First-principles data

When a neutral missing Ba atom in baryte (barium sulfate) (relative to the pure elements, supercell of 48 atoms) is calculated with DFT (r2SCAN), the defect formation energy is 12.4 eV.
When a neutral missing P atom (site 1 of 6) in Ga3In5P6As2 (Pm) (relative to the pure elements, supercell of 32 atoms) is calculated with DFT (r2SCAN), the defect formation energy is 2.4 eV.
We ran DFT (r2SCAN) on the neutral Sr self-interstitial in PdSrF6 (R-3) (relative to the pure elements, supercell of 32 atoms) and found that its defect formation energy is -7.4 eV.
When a neutral missing Ru atom in CuRu4Ti5 (P4/m) (relative to the pure elements, supercell of 30 atoms) is calculated with PET-MAD-S 1.6 (machine-learned potential), the defect formation energy is 2.5 eV.
When a neutral missing W atom in RuWNbTi (Pmmm) (relative to the pure elements, supercell of 32 atoms) is calculated with DFT (r2SCAN), the defect formation energy is 1.9 eV.
When a neutral Ru antisite on the Y site (8-fold site) in NiRu2Y3 (P4/mmm) (relative to the pure elements, supercell of 24 atoms) is calculated with hybrid DFT (HSE06) (remark: doubtful: it includes the strain energy of another functional's geometry), the defect formation energy is 2.0 eV.
We ran hybrid DFT (HSE06) on a neutral H interstitial in Sr2WAgO6 (C2/m) (30-atom cell, from the pure elements) (remark: doubtful: it includes the strain energy of another functional's geometry) and found that its defect formation energy is -1.6 eV.
We ran DFT (r2SCAN) on a neutral Cd vacancy (next to 2 S and 2 Se) in Cd4SSe3 (Amm2) (32-atom cell, from the pure elements) and found that its defect formation energy is 4.1 eV.
When a neutral missing Cu atom in CuRa2PoO6 (Fm-3m) (relative to the pure elements, supercell of 40 atoms) is calculated with DFT (r2SCAN) (remark: doubtful), the defect formation energy is 3.4 eV.
We ran vdW-DF-cx on a neutral Zn antisite on the Cd site (site 2 of 4) in ZnCd4STe4 (Cm) (relative to the pure elements, supercell of 30 atoms) (remark: doubtful: it includes the strain energy of another functional's geometry) and found that its defect formation energy is 0.0 eV.
We ran hybrid DFT (HSE06) on a neutral missing Sc atom (4-fold site) in InSc2N (Cmcm) (relative to the pure elements, supercell of 32 atoms) (remark: doubtful: it includes the strain energy of another functional's geometry) and found that its defect formation energy is 3.0 eV.
We ran DFT-PBEsol on a neutral Mo vacancy (site 3 of 5) in TaMo7N8 (Cm) (32-atom cell, from the pure elements) and found that its defect formation energy is 1.5 eV.
When a neutral Ni vacancy (next to 4 Fe, 2 Ni, 2 Pd and 4 Pt) in Fe3Pt4PdNi4 (Pm) (24-atom cell, from the pure elements) is calculated with PET-OMat-S (machine-learned potential), the defect formation energy is 1.4 eV.
When a neutral missing W atom (site 1 of 3) in W2Se3Te (P-6m2) (relative to the pure elements, supercell of 36 atoms) is calculated with r2SCAN+rVV10, the defect formation energy is 5.1 eV.
When a neutral Nb vacancy in NbMoSe2Te2 (P-6m2) (24-atom cell, from the pure elements) is calculated with r2SCAN+rVV10, the defect formation energy is 4.7 eV.
We ran rSCAN on a neutral Zn antisite on the Cd site in ZnCdMgO3 (C2/m) (relative to the pure elements, supercell of 36 atoms) (remark: doubtful: it includes the strain energy of another functional's geometry) and found that its defect formation energy is -0.7 eV.
When a neutral missing Te atom in PtZrS3Te (P3m1) (relative to the pure elements, supercell of 24 atoms) is calculated with r2SCAN+rVV10, the defect formation energy is 2.0 eV.
We ran rVV10 on a neutral missing S atom (site 5 of 6) in WTa3S6Te2 (P1) (relative to the pure elements, supercell of 24 atoms) and found that its defect formation energy is 3.6 eV.
When a neutral C interstitial in Ga2In6Sr (P4/mmm) (relative to the pure elements, supercell of 36 atoms) is calculated with hybrid DFT (HSE06) (remark: doubtful: it includes the strain energy of another functional's geometry), the defect formation energy is 3.0 eV.
We ran MACE-MPA-0 (machine-learned potential) on a neutral Ga antisite on the Al site in AlGa3P4 (I212121) (relative to the pure elements, supercell of 32 atoms) and found that its defect formation energy is 0.4 eV.
We ran SevenNet-l3i5 (machine-learned potential) on the neutral Al self-interstitial in Al2GaAu3 (P21/m) (relative to the pure elements, supercell of 24 atoms) and found that its defect formation energy is 0.5 eV.
We ran hybrid DFT (HSE06) on a neutral Se antisite on the Pb site (next to 2 S, 1 Se and 3 Te) in Pb5S2SeTe2 (C2/m) (relative to the pure elements, supercell of 30 atoms) (remark: doubtful) and found that its defect formation energy is 2.0 eV.
We ran hybrid DFT (HSE06) on a neutral missing Zn atom (next to 14 Zn) in Zn14AgHf (Amm2) (relative to the pure elements, supercell of 32 atoms) (remark: doubtful: it includes the strain energy of another functional's geometry) and found that its defect formation energy is 0.1 eV.
When a neutral N interstitial in TaP (tantalum phosphide) (I41md) (phosphorus-rich, 36 atoms/cell) is calculated with DFT (r2SCAN), the defect formation energy is 1.6 eV.